Simulation summary

rVV10 gives Tl<sub>Sn</sub> in alpha-tin monoxide (P4/nmm) (25% Tl) an electronic density of states near the Fermi level (within about 0.4 eV) of 0.207 states/eV per atom. BEEF-vdW gives the (11-20) face of InAl<sub>2</sub>B<sub>2</sub>As<sub>5</sub> (R3m) (7.6 Å film) (remark: doubtful: it includes the strain energy of another functional's geometry) an E<sub>surf</sub> of 0.38 J m-2. hybrid DFT (HSE06) predicts that CdHg<sub>2</sub>S<sub>3</sub> (Cc) has a formation energy of -0.43 eV/atom. r²SCAN+SOC gives Cd<sub>Mg</sub> (site 1 of 2) in ordered Mg<sub>0.5</sub>Hg<sub>0.5</sub>S (P1) (1 in 8) (remark: doubtful: it includes the strain energy of another functional's geometry) a substitution energy E<sub>sub</sub> of 1.69 eV. DFT (r2SCAN) predicts that Br<sub>Cl</sub> in AcSCl (F-43m) (1 in 16) has a calculated width of the largest electronic gap close to E<sub>F</sub> of 4.003 eV and a calculated HOMO-LUMO gap of 4.003 eV. M11 predicts that LiRuF<sub>6</sub> (P312) has a calculated width of the largest electronic gap close to E<sub>F</sub> of 9.688 eV, a calculated HOMO-LUMO gap of 9.688 eV and a largest atomic spin magnetic moment of 2.531 μB. DFT (PBEsol) predicts that barium metaniobate (Pbam) has a bulk modulus B<sub>0</sub> of 126 GPa. r²SCAN+rVV10 gives Co<sub>2</sub>ZnSn<sub>4</sub> (R-3m) a formation energy of 0.00 eV/atom. DFT (r2SCAN) gives V2AgGa (P21/m) a Debye characteristic temperature from elastic data of 365.4 K. DFT (PBEsol) predicts that the (110) surface of SrCa2Au3 (P4/mmm) (12.9 Å film) has an electronic density of states near the Fermi level (within about 0.2 eV) of 0.686 states/eV per atom. MACE-MPA-0+D3(BJ) (machine-learned potential) predicts that cadmium stannate (Pbam) has a formation energy of -1.56 eV/atom. optB88-vdW gives the (001) face of Pd<sub>5</sub>Se<sub>2</sub> (C2/c) (10.9 Å film) (remark: doubtful: it includes the strain energy of another functional's geometry) an E<sub>surf</sub> of 0.91 J m-2.